DFT results

Q: What does r²SCAN give for the sodium interstitial in alpha-quartz SiO2 (P3221) (charge +1)?
A: The Bader charge of O (mean over 2 atoms 2.2 Å from the defect's centre) is -1.64 e, the Bader charge of O (mean over 3 atoms 2.4 Å from the defect's centre) is -1.64 e, the Bader charge of O (one atom 2.5 Å from the defect's centre) is -1.64 e, the Bader charge of Si (mean over 2 atoms 2.8 Å from the defect's centre) is 3.25 e, the Bader charge of Si (mean over 2 atoms 2.9 Å from the defect's centre) is 3.26 e and the Bader charge of Si (mean over 2 atoms 3.4 Å from the defect's centre) is 3.26 e.